r2SCAN gives a (1 1 1)-oriented surface of D022 Pd3In a work function Φ of 4.57 eV.
r2SCAN gives the point defect F_{i} in orthorhombic Ru2Si3 a binding energy of an extra fluorine atom to the host lattice of -0.21 eV, a relaxation volume of one F interstitial of 10.3 Å3 and a difference in total cell magnetic moment (with minus without one interstitial F atom) of 1 Bohr magnetons.
r²SCAN+rVV10 predicts that Li2Si3O7 in Pbcm has a total magnetic moment per atom of 0.00 μ_B/atom.
r2SCAN predicts that the (110) surface of Li2PdGa in F-43m has a surface formation energy of 0.96 J m⁻².
r2SCAN gives the (101) surface of CuFeIrS4 in Imma a r2SCAN-calculated adsorption energy E_ads for H2O of -0.94 eV, a r2SCAN-calculated adsorption energy E_ads for NH3 of -1.32 eV and a r2SCAN adsorption energy difference (H2O minus NH3) of 0.379 eV.
PBEsol gives MnCoAl2 in No. 139 a highest magnetic moment on any atom of 2.21 Bohr magnetons, a magnetization of 0.00 T and an abs((N_↑ − N_↓)/(N_↑ + N_↓)) at E_F of 0.00 %.
LDA gives a (3 3 2)-oriented surface of Ti2Si in No. 140 a surface formation energy of 2.59 J m⁻².
r2SCAN gives a (1 0 0)-oriented surface of TlAsO2 in No. 57 an E_vac − E_VBM of 5.61 eV.
HSE06 gives BaNb2O6 in No. 51 a total magnetic moment per atom of 0.00 μ_B/atom.
r2SCAN predicts that SnGeO4 in No. 109 has a V/N of 10.8 A^3/atom.
r²SCANh gives perovskite LaPdO3 a calculated density of 7.54 g/cc and an E_hull (compound itself excluded from the hull) of 60 meV atom⁻¹.
r2SCAN predicts that Nb3Zn3C in No. 227 has a V/N of 14.4 A^3/atom.
r²SCAN+rVV10 gives zinc-blende MgSe in F-43m a V/N of 26.0 A^3/atom.
RPBE gives the (211) surface of tetragonal Mn2B in I4/mcm an energy of oxygen adsorption with the revised Perdew–Burke–Ernzerhof (RPBE) functional of -1.16 eV, an energy of nitrogen adsorption with the revised Perdew–Burke–Ernzerhof (RPBE) functional of -1.19 eV and a RPBE adsorption energy difference E_ads(N) − E_ads(O) of -0.038 eV.
HSE06 predicts that La2MgZrO6 in P21/c has a V/N of 13.2 A^3/atom.
r2SCAN gives the point defect Zn_{i} in VMoC in No. 156 a difference in total cell magnetic moment (with minus without one interstitial Zn atom) of 0.00 Bohr magnetons.